First-principles data

the reaction (CH3)3CNH2* → CH3C(CH2)(CH3)NH2* + H* on Ru(0001) precovered with 11.8 F per nm², 1.02 nm² cell | optB88-vdW//rev-vdW-DF2 (remark: the same calculation in rev-vdW-DF2 missed its lab check on clean surfaces' barriers; the barrier may be too high, as the path starts above the reactants' lowest state) | energy barrier for the surface reaction from the adsorbed initial state 1.51 eV | ΔΔE_TS (covered − clean, each vs. gas phase) 0.26 eV